Simulation summary

With r2SCAN meta-GGA, we obtain for tetragonal YCr₄C₄ [I4/m] a calculated density of 5.89 g/cc, an energy relative to competing phases of -40 meV/atom, a cohesive energy per atom of 5.57 eV atom⁻¹ and a DOS at E_F of 0.55 per eV per atom.